First-principles data

compound, case, method, remark, result
N dangling bond (backed by two Si) with Se in place of the N near the interface of Si3N4 on the polar faces of Al0.25Ga0.75N, "1.8 Å into the amorphous Si3N4 from interface 2, the N face, (000-1), of Al0.25Ga0.75N against Si3N4", r²SCAN, one site in one model; the glass itself may hold the carrier; the same calculation in HSE06 missed its lab check, thermodynamic charge transition level ε(+1/0) referenced to the Al0.25Ga0.75N valence band maximum 0.86 eV
N vacancy near the interface of SiO2 on polar Al0.25Ga0.75N surfaces, "0.7 Å into the Al0.25Ga0.75N from interface 2, the N face, (000-1), of Al0.25Ga0.75N against SiO2, at a site bonded to 1 Al + 2 Ga + 1 Si", TASK, one site in one model; a metastable level in HSE06; the defect moves or rebonds away from this site; includes a wider rearrangement of the stack; its rebonding leaves an atom further out short of a bond; the same calculation in HSE06 missed its lab check, thermodynamic charge transition level ε(+3/+2) referenced to the Al0.25Ga0.75N valence band maximum 1.78 eV; thermodynamic charge transition level ε(+2/+1) referenced to the Al0.25Ga0.75N valence band maximum 0.37 eV
Al-vacancy defect near the interface between Al2O3 and Al0.25Ga0.75N(0001), "4.1 Å into the Al0.25Ga0.75N from interface 2, the N face, (000-1), of Al0.25Ga0.75N against Al2O3, at a site bonded to 4 N", HSE, one site in one model; a metastable level; the defect moves or rebonds away from this site; this method missed its lab check, "thermodynamic charge transition level ε(+3/+2) referenced to the Al0.25Ga0.75N valence band maximum 1.09 eV; E_c − E(+3/+2), Al0.25Ga0.75N 2.62 eV; trap energy E_T − E_V for the +3/+2 transition, with respect to the a-Al2O3 valence band 2.13 eV; trap level (+3/+2) below E_C of a-Al2O3 3.30 eV"